DFT results

Compound, Space group, System, Functional, Remark, Result
PdRu2Hf3, -, "(101) film, approximately 12 Å thick, {310} in cubic notation, with cobalt replacing the outermost ruthenium", HSE12s, -, D(E) averaged from about 0.2 eV below to about 0.2 eV above E_F 0.525 states/eV per atom; spin polarization P close to the Fermi level 13.89 %; maximum site-projected spin moment 1.724 Bohr magnetons
TaTe5, "Cmcm, No. 63", "sheet, 2-layer slab", rVV10, -, D(E) averaged from about 0.2 eV below to about 0.2 eV above E_F 0.496 states/eV per atom
Y5ZrN6, C2/m, "(010) surface, 5.1 Å film", r2SCAN, -, D(E) averaged from about 0.2 eV below to about 0.2 eV above E_F 0.246 states/eV per atom
NbYAsO, "P4/nmm, No. 129", -, TM, -, D(E) averaged from about 0.2 eV below to about 0.2 eV above E_F 0.528 states/eV per atom
ordered InP0.2As0.8, "I4/mmm, No. 139", -, WC, -, D(E) averaged from about 0.2 eV below to about 0.2 eV above E_F 0.553 states/eV per atom
NiCo3SiGe(100) surface, "Pmn21, No. 31", film 3.7 angstroms in thickness, PBEsol, -, D(E) averaged from about 0.2 eV below to about 0.2 eV above E_F 1.162 states/eV per atom; spin polarization P close to the Fermi level -50.28 %; maximum site-projected spin moment 1.388 Bohr magnetons
Au3Ba2(10-11) surface, "R-3m, No. 166", film 12.2 angstroms in thickness, HSE06, -, D(E) averaged from about 0.2 eV below to about 0.2 eV above E_F 0.522 states/eV per atom
VWO4(010) surface, "Pbcn, No. 60", film 16.6 angstroms in thickness, MGGAC, "not the ground state; doubtful: the cells may be in different spin or electronic states, so their differences needn't come from the stated change", D(E) averaged from about 0.2 eV below to about 0.2 eV above E_F 0.191 states/eV per atom; spin polarization P close to the Fermi level 67.55 %
Pd3Pt4(100) surface, "Immm, No. 71", film 6.9 angstroms in thickness, BEEF-vdW, -, D(E) averaged from about 0.2 eV below to about 0.2 eV above E_F 1.862 states/eV per atom
MoWNbTa, -, "(110) film, ≈9-Å-thick layer", HSE06, -, D(E) averaged from about 0.2 eV below to about 0.2 eV above E_F 0.691 states/eV per atom
CoZr2Sc(100) surface, "Pnma, No. 62", film 9.2 angstroms in thickness, LDA, -, D(E) averaged from about 0.2 eV below to about 0.2 eV above E_F 1.413 states/eV per atom
IrFe5(100) surface, "Cmmm, No. 65", film 4.0 angstroms in thickness, LDA, -, D(E) averaged from about 0.2 eV below to about 0.2 eV above E_F 1.269 states/eV per atom; spin polarization P close to the Fermi level -13.28 %; maximum site-projected spin moment 2.661 Bohr magnetons
AgPt2Ru3, "Cm, No. 8", -, PBEsol, -, D(E) averaged from about 0.2 eV below to about 0.2 eV above E_F 1.119 states/eV per atom; G_H 123.8 GPa; Hill-averaged Young's modulus 321.6 GPa; Hill-averaged Poisson ratio 0.298; polycrystalline longitudinal elastic wave velocity v_l 5.290 km s⁻¹; transverse wave speed c_T in a polycrystalline solid 2.836 km s⁻¹
BiHfSr2O6(010) surface, "P21/c, No. 14", film 6.0 angstroms in thickness, WC, "doubtful: a missing or small moment may come from starting with too little spin, or none", D(E) averaged from about 0.2 eV below to about 0.2 eV above E_F 0.395 states/eV per atom
Cu4Ni2Y(101) surface, "I4/mmm, No. 139", film 3.8 angstroms in thickness, PBEsol, -, D(E) averaged from about 0.2 eV below to about 0.2 eV above E_F 0.549 states/eV per atom
Rh2Ge(100) surface, "Pnma, No. 62", film 10.8 angstroms in thickness, PBEsol, -, D(E) averaged from about 0.2 eV below to about 0.2 eV above E_F 0.886 states/eV per atom
Mo5V2(001) surface, "C2/m, No. 12", film 13.6 angstroms in thickness, r²SCAN+rVV10+SOC, -, D(E) averaged from about 0.2 eV below to about 0.2 eV above E_F 0.656 states/eV per atom
Cr2W3, "P4/mmm, No. 123", -, PBEsol, -, D(E) averaged from about 0.2 eV below to about 0.2 eV above E_F 0.603 states/eV per atom; G_H 133.2 GPa; Hill-averaged Young's modulus 348.6 GPa; C11 518.6 GPa; C12 190.3 GPa; C13 199.5 GPa
Ni2Co7Ir, "C2/m, No. 12", -, LDA, -, D(E) averaged from about 0.2 eV below to about 0.2 eV above E_F 1.307 states/eV per atom; spin polarization P close to the Fermi level -44.01 %; maximum site-projected spin moment 1.657 Bohr magnetons
Sn4RhLa2(110) surface, "Amm2, No. 38", film 4.8 angstroms in thickness, HSE06, -, D(E) averaged from about 0.2 eV below to about 0.2 eV above E_F 0.440 states/eV per atom
AuTa3(110) surface, "P4/mmm, No. 123", film 7.1 angstroms in thickness, r²SCAN+rVV10, -, D(E) averaged from about 0.2 eV below to about 0.2 eV above E_F 0.957 states/eV per atom
AlGa2Mg3(010) surface, "Ibam, No. 72", film 14.2 angstroms in thickness, LDA, doubtful, D(E) averaged from about 0.2 eV below to about 0.2 eV above E_F 0.341 states/eV per atom
CoPt2Pd, R-3m, -, HSE12, -, D(E) averaged from about 0.2 eV below to about 0.2 eV above E_F 0.346 states/eV per atom; spin polarization P close to the Fermi level -26.03 %; maximum site-projected spin moment 2.397 Bohr magnetons
ZnNiTi4(110) surface, "P4/mmm, No. 123", film 8.4 angstroms in thickness, r²SCAN+rVV10, -, D(E) averaged from about 0.2 eV below to about 0.2 eV above E_F 0.835 states/eV per atom; spin polarization P close to the Fermi level 9.91 %; maximum site-projected spin moment 1.131 Bohr magnetons